Crystal; Symmetry; Method; Magnetic moment [μB/atom]
alpha-lanthanum metal; -; r2SCAN0; 0.0
LaFe4Sb12; Im-3; BLYP; 0.1